Simulation summary

ScNbSn₄ (I422) by PET-OMat-S (machine-learned potential) -> elastic tensor component C44 28.02 GPa
CaMoO2S (P4/mmm) by MACE-MPA-0 (machine-learned potential) -> elastic tensor component C44 12.73 GPa, Hill-averaged Poisson ratio 0.322
Nb₂VCN₂ (P3̄m1) by SevenNet-0 (machine-learned potential) -> elastic tensor component C44 94.07 GPa, Hill-averaged Poisson ratio 0.383, vL (polycrystal) 7.429 km s⁻¹, polycrystalline transverse sound velocity 3.234 km s⁻¹, Debye temperature ΘD from the average sound velocity 496.4 K
Pd₃Li (Pm3̄m), using the Pd₃Sn cell parameters by DFT (PBE) -> elastic tensor component C44 35.90 GPa, Hill-averaged Poisson ratio 0.322, vL (polycrystal) 3.348 km s⁻¹, polycrystalline transverse sound velocity 1.716 km s⁻¹, Debye temperature ΘD from the average sound velocity 224.9 K